Computed values

Within r2SCAN meta-GGA, Zr2BiS (space group R-3m) is found to have a shear modulus of elasticity of 49 GPa and an E-modulus of 127 GPa.
Within r2SCAN meta-GGA, orthorhombic CoMn4FeN4 (space group Cmmm) is found to have a ρ of 6.38 g/cc, a signed distance to the hull of all other phases (positive above) of 88 meV per atom, a cohesion energy of 4.57 eV/atom and a N(EF) of 0.28 per eV per atom.
Within r2SCAN+rVV10, Ba3Sb2 (space group I-42d) is found to have a shear modulus of elasticity of 16 GPa and an E-modulus of 40 GPa.
trigonal CoRu34O2 (space group P-3m1) was studied in r2SCAN meta-GGA, where its shear modulus of elasticity equals 197.2 GPa and its E-modulus equals 494 GPa.
Within r2SCAN meta-GGA, monoclinic Sr3Sc3Sb4 (space group Cm) is found to have a calculated band gap Eg of 0.00 eV.
Within r2SCAN meta-GGA, triclinic NaCaY2Mn2Zr2O12 (space group P1) is found to have a formation energy from the elements of -3.12 eV/atom.
Within r2SCAN meta-GGA, orthorhombic AlPO4 (space group Fmmm) is found to have a formation energy from the elements of -2.54 eV/atom. When AlPO4 (phase not stated) is measured, the formation enthalpy is -2.9949 eV/atom (single crystal, 298 K).
Within r2SCAN meta-GGA, hexagonal AlMo4N5 (space group P63/mmc) is found to have a volume per atom of 9.7 Å³/atom.
Within r2SCAN+rVV10, InAs is found to have a ρ of 5.60 g/cc, a signed distance to the hull of all other phases (positive above) of -274 meV per atom and a cohesion energy of 3.21 eV/atom. In experiments on InAs (F-43m), the density is 5.67 g/cm³ (zincblende, 300 K) and the cohesive energy is 144.3 kcal/mol.
Within r2SCAN+rVV10, monoclinic CoRh2Te6 (space group C2/m) is found to have a volume per atom of 23.4 Å³/atom.
Within r2SCAN+U, SrY2NiO5 (space group P212121) is found to have a ρ of 5.64 g/cc and a signed distance to the hull of all other phases (positive above) of 36 meV per atom.
Within HSE06 hybrid DFT, tetragonal LiScO2 (space group I41/amd) is found to have a calculated minimum direct energy gap of 5.86 eV, a ρ of 3.43 g/cc and a signed distance to the hull of all other phases (positive above) of -62 meV per atom.
Within r2SCAN+U, BaCu3O4 (space group P4/mmm) is found to have a formation energy from the elements of -1.34 eV/atom.
orthorhombic CaMgO2 (space group Pmmn) was studied in r2SCAN meta-GGA, where its net spin moment equals 0.00 μB per atom.
trigonal ScAlNb2Te6 (space group P-3m1) was studied in HSE06+D3, where its formation energy from the elements equals -0.75 eV/atom.
hexagonal CaMg2Be6Al3N9 (space group P63) was studied in HSE06 hybrid DFT, where its calculated band gap Eg equals 4.53 eV.
orthorhombic LaInSe3 (space group Pnma) was studied in r2SCAN+rVV10, where its formation energy from the elements equals -1.51 eV/atom.
tetragonal Ti3OsIr (space group I4mm) (nonmagnetic calculation) was studied in r2SCAN meta-GGA, where its formation energy from the elements equals -0.77 eV/atom.
Within r2SCAN meta-GGA, orthorhombic Pr3Lu3CrSbTe (space group Pnnm) (remark: 4f moments left out; the magnetic order is undecided) is found to have a net spin moment of 0.00 μB per atom.
rhombohedral SrPbTc2O6 (space group R32) was studied in HSE06 hybrid DFT, where its calculated band gap Eg equals 2.68 eV.
Within r2SCAN+rVV10, orthorhombic Th3CdAs2 (space group Cmcm) is found to have a shear modulus of elasticity of 38.9 GPa and an E-modulus of 103 GPa.
Within r2SCAN+rVV10, Ru3AlSb4 (space group P4/nmm) (remark: the magnetic order is undecided) is found to have a maximum atomic magnetic moment μ_max of 0.28 Bohr magnetons, a μ_0M_s of 0.00 T, a Fermi-level spin polarization magnitude of 0.00 % and a ferromagnetic stabilization energy relative to the lowest competing magnetic order of -1 meV per magnetic atom.
Within r2SCAN meta-GGA, Fe3Ir4Ga (space group Im-3m) is found to have a volume per atom of 13.5 Å³/atom.
Within r2SCAN+U+rVV10, monoclinic BiCoMn2O6 (space group P21/c) is found to have a volume per atom of 11.2 Å³/atom.